At the ωB97M-V//r2SCAN+rVV10 level, the reaction O-[C4H12NSi]* + Hf(OtBu)4 → O-Hf(OtBu)3* + [C4H12NSi]OtBu (Hf(OtBu)4 = tetrakis(tert-butoxo)hafnium) at a full inhibitor layer of bis(dimethylamino)dimethylsilane (bound by SiMe2(NMe2)2 + H* → SiC4H12N* + C2H7N; 2.1 per nm²) on OH-terminated amorphous SiO2 (4.1 OH nm⁻²) (1.45 nm² supercell) (remark: not checked against measurements; crowded by its periodic images; one patch of a glass that a learned potential made; the slab has a lower form) shows a surface reaction barrier starting from the adsorbed state of 2.65 eV.
At the HSE06 on r2SCAN geometries level, an In atom (neighbours O at 2.02, 2.07, 2.11 and 2.17 Å; nearest metal Zn at 3.25 Å; 4.5 Å from the defect) at an O vacancy (charge +1; the missing O was bonded to 1 Ga and 3 Zn; nearest metals Ga at 1.8 Å, Zn at 2.5 Å, Zn at 2.5 Å, Zn at 2.7 Å and Zn at 3.7 Å) in amorphous InGaZnO4 of low density (5.24 g/cm³) (remark: a learned potential made the glass; this form is never the stable one in HSE06) shows a s-orbital spin population in the atom's PAW sphere of 0.002 electrons, an on-site p spin magnetisation within the PAW radius of 0.000 electrons and a d contribution to the atomic spin moment inside the PAW sphere of 0.000 electrons.
At the r2SCAN+rVV10 level, the reaction Ru(chd)(CO)3 → Ru(chd)(CO)2* + CO* (Ru(chd)(CO)3 = tricarbonyl(1,3-cyclohexadiene)ruthenium) at a full inhibitor layer of acetylacetone (enol) (bound by Hacac → C5H7O2* + ½ H2; 2.5 per nm²) on clean Ru(0001) (1.57 nm² supercell) (remark: the inhibitors move aside, over an unknown barrier) shows a q_Bader of the reacting C atom at the transition state of 0.54 e.
At the HSE06 + one-dimensional multiphonon theory level, interstitial Au in monoclinic HfO2 in P21/c (net spin 0 μB at charge +3 and 1 μB at charge +2) (remark: one charge is never the lowest (negative U); the host also self-traps holes; the repulsion is overstated; such values missed their lab check badly, and real capture can be far faster) shows a hole capture cross section by direct multiphonon emission at 300 K for the defect in charge state +2 of 2.9e-22 cm², a hole capture cross section by direct multiphonon emission at 150 K for the defect in charge state +2 of 3.1e-24 cm², a hole capture cross section by direct multiphonon emission at 450 K for the defect in charge state +2 of 3.8e-21 cm², a hole trapping coefficient at 300 K via direct multiphonon emission, trap charge state +2 prior to capture of 1.9e-15 cm³/s and an Ea of the hole-capture cross-section σp(T) around 300 K (initial charge state q = +2) of 0.17 eV.